## wurtzite zinc monoxide (P6$_3$mc), Si at the Zn position next to Sn at the Zn position, charge +2, Cs symmetry, local vibrational mode: the 4th highest of 6, mostly of atoms other than the defect's Si
r²SCAN results
remark: its lab check passed, but had no case like this
harmonic vibrational frequency shift on substituting ³⁰Si for the defect's ²⁸Si: -2.3 1/cm

## rhombohedral perovskite lanthanum aluminium oxide, N at the O position next to Si at the Al position, charge +4, C1 symmetry, local vibrational mode: the highest of 5 found about its light atoms
r²SCAN results
remark: its lab check passed, but had no case like this
harmonic vibrational frequency shift on substituting ³⁰Si for the defect's ²⁸Si: -12.4 1/cm
isotopic shift in harmonic frequency on replacing the defect's ¹⁴N with ¹⁵N: -3.0 1/cm
harmonic wavenumber shift Δν for ¹⁸O-for-¹⁶O substitution at one oxygen atom 1.60 Å from the defect's silicon: -9.7 1/cm

## wurtzite gallium mononitride, Sn at the Ga position next to a N interstitial, charge 0, C1 but nearly Cs symmetry, local vibrational mode: the 2nd highest of 4
r²SCAN results
isotopic shift in harmonic frequency on replacing the defect's ¹⁴N with ¹⁵N: -10.0 1/cm
harmonic isotopic shift on substituting ¹⁵N for ¹⁴N at a site 1.57 Å from the defect's N: -11.1 1/cm

## cuprite red copper oxide, N at the O position next to a missing O atom, charge 0, Cs but nearly C2v symmetry, local vibrational mode: the highest of 3
r²SCAN results
remark: its lab check passed, but had no case like this; a nearby empty level may soften the modes too much
isotopic shift in harmonic frequency on replacing the defect's ¹⁴N with ¹⁵N: -18.6 1/cm